First-principles data

At the r2SCAN meta-GGA level, interstitial Ir in monoclinic HfO2 (P21/c) (in its lowest form at each charge) (remark: the supercell may bias an open shell's anisotropy; not checked against measurements) shows a strain derivative of the defect formation energy, dE_f/dε, for biaxial tension in the (001) plane, q = +2, EF at the VBM of -167 meV/% and a strain sensitivity of the charged-state formation energy at the VBM, q = +2, uniaxial tensile stress along [100], signed per unit tensile strain of -48 meV/%.
According to DD-r2SCAN, a Li–W defect pair (Li(Zn)–W(In)) in InGaZnO4 (P2/m) (cation-ordered structure, lowest-energy configuration for each charge state) (remark: the supercell may bias an open shell's anisotropy; not checked against measurements) has a strain derivative of the defect formation energy, dE_f/dε, for biaxial tension in the (001) plane, q = +1, EF at the VBM of 123 meV/% and a strain sensitivity of the charged-state formation energy at the VBM, q = +1, uniaxial tensile stress along [100], signed per unit tensile strain of 20 meV/%.
At the DD-r2SCAN level, Hg replacing Mg in rock-salt MgO (minimum-energy configuration at every charge state) (remark: the supercell may bias an open shell's anisotropy; not checked against measurements) shows a strain derivative of the defect formation energy, dE_f/dε, for biaxial tension in the (001) plane, q = +2, EF at the VBM of -169 meV/% and a strain sensitivity of the charged-state formation energy at the VBM, q = +2, uniaxial tensile stress along [110], signed per unit tensile strain of -79 meV/%.
According to r2SCAN meta-GGA, a N–vacancy defect pair (N(O)–V(O)) in monoclinic Ga2O3 (minimum-energy configuration at every charge state) (remark: the supercell may bias an open shell's anisotropy; not checked against measurements) has a strain derivative of the defect formation energy, dE_f/dε, for biaxial tension in the (001) plane, q = +2, EF at the VBM of -87 meV/% and a strain sensitivity of the charged-state formation energy at the VBM, q = +2, uniaxial tensile stress along [100], signed per unit tensile strain of 0 meV/%.
At the HSEsol level, a B–H defect pair (B(Si)–H(i)) in α-quartz SiO2 (minimum-energy configuration at every charge state) (remark: the supercell may bias an open shell's anisotropy; not checked against measurements) shows a strain derivative of the defect formation energy, dE_f/dε, for biaxial tension in the (001) plane, q = +1, EF at the VBM of 45 meV/%, a dE_f/dε for uniaxial stress ∥ [100] (ε > 0 in tension, q = +1, EF = E_VBM, min. over orientations) of 10 meV/% and a strain coefficient of the formation energy (tension positive) for uniaxial loading along [100] with free lateral relaxation, most positive over orientations, charge +1, Fermi level at EV of 25 meV/%.
According to HSE06 hybrid DFT, Rh replacing Al in α-Al2O3 (minimum-energy configuration at every charge state) (remark: the supercell may bias an open shell's anisotropy; not checked against measurements) has a strain derivative of the defect formation energy, dE_f/dε, for biaxial tension in the (001) plane, q = -1, EF at the VBM of -319 meV/%, a dE_f/dε for uniaxial stress ∥ [100] (ε > 0 in tension, q = -1, EF = E_VBM, min. over orientations) of -139 meV/% and a strain coefficient of the formation energy (tension positive) for uniaxial loading along [100] with free lateral relaxation, most positive over orientations, charge -1, Fermi level at EV of -83 meV/%.
At the HSE06 hybrid DFT level, Ge replacing Hf in ordered Hf0.5Zr0.5O2 (Pc) (ordered alloy, ground-state structure in each charge state) (remark: the supercell may bias an open shell's anisotropy; not checked against measurements) shows a strain derivative of the defect formation energy, dE_f/dε, for biaxial tension in the (001) plane, q = +1, EF at the VBM of -3 meV/% and a strain sensitivity of the charged-state formation energy at the VBM, q = +1, uniaxial tensile stress along [100], signed per unit tensile strain of -45 meV/%.
At the DD-r2SCAN level, a Mg–O defect pair (Mg(Si)–O(N)) in β-Si3N4 (P63/m) (minimum-energy configuration at every charge state) (remark: the supercell may bias an open shell's anisotropy; not checked against measurements) shows a slope of the defect formation energy versus biaxial strain in the (001) plane (tensile positive) for charge state 0 of -226 meV/%, a rate of change of the formation energy with uniaxial-stress tensile strain along [100], q = 0, lowest value over orientations of -80 meV/% and a dE_f/dε for uniaxial stress ∥ [100] (ε > 0 in tension, q = 0, max. over orientations) of -55 meV/%.
At the DD-r2SCAN level, a F–H defect pair (F(i)–H(i)) in monoclinic ZrO2 (P21/c) (minimum-energy configuration at every charge state) (remark: the supercell may bias an open shell's anisotropy; not checked against measurements) shows a strain derivative of the defect formation energy, dE_f/dε, for biaxial tension in the (001) plane, q = +1, EF at the VBM of -35 meV/% and a strain sensitivity of the charged-state formation energy at the VBM, q = +1, uniaxial tensile stress along [100], signed per unit tensile strain of 50 meV/%.